Simulation summary

With DFT (PBE), we obtain for orthorhombic Al$_2$SeS (Pmn2$_1$, #31) (remark: doubtful) an electron effective mass m* of 1.46 m₀. With PET-MAD-S 1.6 (machine-learned potential), we obtain for rutile-type ZrO$_2$ ((001)-plane biaxial strain: +1.2%) (remark: without LO-TO splitting) a maximum zone-center phonon frequency (no LO-TO splitting) of 754 cm^-1. Experimentally, unstrained ZrO2 (monoclinic, P21/c) has a highest zone-centre phonon of 757 cm⁻¹ (highest Raman-active mode, Raman spectroscopy). With DFT (r2SCAN), we obtain for trigonal GaAlNSb (P3m1, #156) (remark: doubtful: differences from other cells or methods may come from unequal k-meshes, smearings or other settings) a lowest optical phonon frequency at Γ (imaginary shown as negative) of 66.02 cm^-1. With PBE+U, we obtain for tetragonal EuNd$_2$Se$_4$ (I-42d, #122) a unit cell dimension a of 9.041 Å and a lattice constant c of 9.022 Å. With PBE+D3, we obtain for monoclinic SnPI (Cm, #8) a direction-averaged hole mass m$_h$ (harmonic mean) of 0.629 m₀. With DFT (PBEsol), we obtain for rhombohedral LiFe$_6$Ge$_4$ (R-3m, #166) ((0001)-plane biaxial strain: -0.75%) a magnetic moment of 0.8 Bohr magnetons per atom. Calculations on orthorhombic AlBN$_2$ (Pmm2, #25) with PBE0@PBE yield a computed VBM–CBM gap of 4.4 eV. Calculations on monoclinic Hf$_5$S$_6$Se$_2$Te$_2$ (Cm, #8) (+1% uniaxial deformation along [100]) with PBE+D3(BJ) yield an E$_{strained}$ − E$_{unstrained}$ of 0.199 meV/atom and a σ$_{uniaxial}$ (tensile > 0) of 0.271 GPa. Calculations on CdTiPAs (R3m) (+1% biaxial strain in the (0001) plane) with DFT (PBEsol) yield a computed VBM–CBM gap of 0.6 eV. With SevenNet-l3i5 (machine-learned potential), we obtain for Cd4SeTe3 (Pmm2) a volume per atom of 35 Å3/atom. Calculations on In2S3 (R-3c) (+1.5% biaxial strain in the (11-20) plane) with DFT (PBEsol) yield an ε$_⊥$ (normal to the (11-20) plane) of -1.494 %. With HSE06@PBE, we obtain for orthorhombic TaNbO$_5$ (Pmn2$_1$, #31) (+1% uniaxial deformation along [001]) a computed minimum direct band gap of 4.777 eV. With r²SCAN+SOC, we obtain for Si3CGe2 (P3m1) a DOS near E$_F$ (about ±0.2 eV) of 0.085 states/eV per atom. With PBE+D3(BJ), we obtain for hexagonal NbSSe (P-6m2, #187) a volume per atom of 20 Å3/atom. With DFT (PBE), we obtain for orthorhombic MnFePtNi (Pmmm, #47) a volume per atom of 13 Å3/atom. With DFT-LDA, we obtain for tetragonal Pb$_2$HfZrO$_6$ (P4/mmm, #123) (external pressure of 16 GPa) a unit cell dimension a of 3.997 Å, a lattice constant c of 7.997 Å, a density of 10.14 g cm⁻³, a ⟨d$_{NN}$⟩ of 2.160 Å, a shortest center-to-vertex distance in the Zr coordination polyhedron of 1.999 Å and a relative volume variation of -7.015 %.